Computed values

| formula | space group | system | method | remark | result |
|---|---|---|---|---|---|
| Hg2SiS4 (101) surface | I-42m, tetragonal | film 15.1 angstroms in thickness | r2SCAN-L | - | calculated bandgap energy 1.63 eV |
| Al3Ni2Co6Rh | Fmmm, orthorhombic | V_Al^{0} defect (next to 8 Co, 3 Ni and 1 Rh), 36-atom supercell, referenced to the pure elements | PET-OMat-S (machine-learned potential) | doubtful: it relaxed to a cell whose proportions differ from the given one's by over 8% | defect formation energy 2.95 eV |
| ZnNi2Co (11-20) surface | R-3m, rhombohedral | film 5.0 angstroms in thickness | r2SCAN meta-GGA | - | magnetic moment 0.82 Bohr magnetons per atom |
| BaCaPb | P4/nmm | (100) surface, 10.5 Å film | r2SCAN meta-GGA | - | E_vac − E_VBM 2.64 eV |
| GaPd4Y5 | P4/mmm, tetragonal | - | DFT (PBEsol) | - | V/N 21.0 Å^3/atom |
| OsAl2 | I4/mmm | (001) surface, 8.3 Å film | LAK | - | workfunction 2.98 eV |
| GaHg2AgSe3S | Cm, monoclinic | - | PET-OMat-S (machine-learned potential) | - | bulk modulus 46 GPa |
| NaBC (11-20) surface | P63/mmc, hexagonal | film 4.2 angstroms in thickness | HSE06 hybrid DFT | - | E_vac − E_CBM 2.12 eV |